First-principles data

| Compound | Space group | Case | Theory | ⁶⁹Ga quadrupole coupling constant [MHz] | Voronoi atomic spin population ρ [electrons] |
|---|---|---|---|---|---|
| wurtzite GaN | P63mc | P on N's site, charge +1, spin 1/2, about C1 symmetry, nucleus: Ga with 3 N at 1.90 to 1.92 Å and 1 P at 2.29 Å, 2.29 Å from the atom with the most spin | r2SCAN on HSE06 geometries | 30.4 | 0.033 |